* NH2* decomposition into NH* and H* on molybdenum (110) precovered with 7.1 NH nm⁻², in-plane cell area 1.12 nm²: r²SCAN+rVV10//rev-vdW-DF2 (remark: the same calculation in rev-vdW-DF2 missed its lab check on clean surfaces' barriers; the layer rearranges into a higher form than its reference, and a lower one may exist; the layer has a lower arrangement that the search missed; the barrier may be too high, as the path starts above the reactants' lowest state; the layer rearranges into a lower form than its reference; the search may have missed a lower arrangement of the layer) reverse activation barrier from the separately adsorbed products 1.33 eV
* breakdown of RhH(PF3)4* into RhH(PF3)3* and PF3* on an Rh(111) surface carrying a preadsorbed P layer of 5.1 atoms per nm², in-plane cell area 1.57 nm²: r²SCAN+rVV10//rev-vdW-DF2 (remark: the same calculation in rev-vdW-DF2 missed its lab check on clean surfaces' barriers; the surface itself rearranges; the slab's lower magnetic state isn't used) reverse activation barrier from the separately adsorbed products 3.08 eV
* the reaction RuCl2(CO)2* → RuCl2(CO)* + CO* on Ru(0001) precovered with 5.9 N per nm², 1.02 nm² cell: optB88-vdW//rev-vdW-DF2 (remark: the same calculation in rev-vdW-DF2 missed its lab check on clean surfaces' barriers; the layer rearranges into a higher form than its reference, and a lower one may exist; the barrier may be too high, as the path starts above the reactants' lowest state; the saddle has no imaginary mode on a rigid slab) reverse activation barrier from the separately adsorbed products 1.33 eV